DFT results

At the r2SCAN level, Ni5Ru (space group Cmmm) shows a mean spins with what they induce (Ru) of 1.66 μB. According to r2SCAN+U, MgMn2(BO3)2 (space group R-3) has a mean spins with what they induce (Mn) of 5 μB. At the r2SCAN+U level, CoSb2O6 (space group P-31m) shows a mean spins with what they induce (Co) of 3 μB. At the r2SCAN+U level, EuRh2Si2 (space group I4/mmm) shows a mean spins with what they induce (Eu) of 7.1 μB. According to r2SCAN+U, BaFe3(CO3)4 (space group R3) has a mean spins with what they induce (Fe) of 4 μB. At the r2SCAN+U level, Cs2NaTi3F12 (space group R-3m) shows a mean spins with what they induce (Ti) of 1 μB. At the r2SCAN level, Ba2CuWO6 (space group I4/mmm) shows a mean spins with what they induce (Cu) of 0.94 μB. According to r2SCAN+U, Zn2CrSbO6 (space group P21/m) has a mean spins with what they induce (Cr) of 3 μB. According to r2SCAN+rVV10, RuBrCl6 (space group C2/c) has a mean spins with what they induce (Ru) of 3 μB. At the r2SCAN level, AgPd3O6 (space group Cmmm) shows a mean spins with what they induce (Ag) of 0.77 μB. At the r2SCAN level, Sr4TiOsO8 (space group Cmmm) shows a mean spins with what they induce (Os) of 1.98 μB. According to r2SCAN, NaMn2GaSe4 (space group Pmn21) has a mean spins with what they induce (Mn) of 4.89 μB. At the r2SCAN+U level, LiCoGaF6 (space group P42nm) shows a mean spins with what they induce (Co) of 3 μB. According to r2SCAN, SrAg2RuF8 (space group P2/m) has a mean spins with what they induce (Ru) of 2 μB. According to r2SCAN+U+rVV10, Ca3VCl8 (space group R-3m) has a mean spins with what they induce (V) of 3 μB. According to r2SCAN, NbP3O9 (space group Cc) has a mean spins with what they induce (Nb) of 2 μB. According to r2SCAN+U, Na4FeO3 (space group Cc) has a mean spins with what they induce (Fe) of 4 μB. At the r2SCAN+U level, Mn2NbO3(PO4) (space group Cm) shows a mean spins with what they induce (Mn) of 5 μB. At the r2SCAN level, Gd2O2(CN2) (space group P-3m1) shows a mean spins with what they induce (Gd) of 7 μB. At the r2SCAN+U level, BaCuV2O7 (space group Pnma) shows a mean spins with what they induce (Cu) of 1 μB. At the r2SCAN level, Tl3Sc2CrS6 (space group C2/m) shows a mean spins with what they induce (Cr) of 3 μB. According to r2SCAN+U, RbCoF4 (space group P-1) has a mean spins with what they induce (Co) of 4 μB. At the r2SCAN level, BaFe(PO4)2 (space group C2/m) shows a mean spins with what they induce (Fe) of 3.99 μB. At the r2SCAN level, MoPt6Zn (space group P4/mmm) shows a mean spins with what they induce (Mo) of 0.58 μB. At the r2SCAN+U level, BaCrF6 (space group C2/m) shows a mean spins with what they induce (Cr) of 2 μB. At the r2SCAN level, VCo3In2 (space group P4/mmm) shows a mean spins with what they induce (V) of 0.23 μB. At the r2SCAN+U level, HgNiF2 (space group Fdd2) shows a mean spins with what they induce (Ni) of 2 μB. According to r2SCAN+rVV10, Cs2LiGdI6 (space group Fm-3m) has a mean spins with what they induce (Gd) of 7 μB. At the r2SCAN level, NiAuO2 (space group P63/mmc) shows a mean spins with what they induce (Ni) of 1.03 μB. At the r2SCAN+U level, NiInTeO6 (space group P42nm) shows a mean spins with what they induce (Ni) of 1 μB. At the r2SCAN+U level, MnTaO4 (space group P2/c) shows a mean spins with what they induce (Mn) of 4 μB. According to r2SCAN, BaNi3Cu2 (space group P6/mmm) has a mean spins with what they induce (Ni) of 0.21 μB.